Computed values

Au5Rh3 (I-4m2); PET-OMat-S (machine-learned potential); second-order elastic constant C44 53.12 GPa; Poisson's ratio from the Hill-averaged bulk and shear moduli 0.385; longitudinal sound speed in the polycrystalline material 3.631 km/s; transverse acoustic velocity vT in polycrystalline form 1.573 km/s; Debye temperature from elastic wave velocities 208.0 K
AlAgMg2Te4 (I-42m); MACE-MPA-0 (machine-learned potential); second-order elastic constant C44 18.79 GPa; Poisson's ratio from the Hill-averaged bulk and shear moduli 0.348; longitudinal sound speed in the polycrystalline material 3.507 km/s; transverse acoustic velocity vT in polycrystalline form 1.694 km/s; Debye temperature from elastic wave velocities 176.7 K